Simulation summary

Q: What does PBE+D4 give for MgCd$_{2}$ZnO$_{4}$ in Pm (+1.6% biaxial strain in the (100) plane, other dimensions held)?
A: The conduction-band effective mass is 0.14 m_0.

Task: estimate the DFT (r2SCAN) result for Na2KBiF6 in Fm-3m.
Answer: conduction-band effective mass 1.42 m_0

Task: estimate the SCAN result for In$_{3}$AlB$_{2}$N$_{6}$ in Cm (at 2.5 GPa).
Answer: conduction-band effective mass 0.23 m_0

Q: What does vdW-DF-cx give for cubic BaZrO3 in Pm-3m (-1.6% uniaxial strain along [110])?
A: The conduction-band effective mass is 0.47 m_0.